First-principles data

N on O's site near the interface of amorphous Al2O3 on bixbyite In2O3(001), 2.5 Å into the bixbyite In2O3 from interface 1 / TASK (remark: one site in one model; a metastable level in HSE06; the same calculation in HSE06 missed its lab check) / transition level above valence band of bixbyite In2O3 (+3/+2): 1.09 eV / transition level above valence band of bixbyite In2O3 (+2/+1): 0.92 eV / transition level above valence band of bixbyite In2O3 (+1/0): 0.25 eV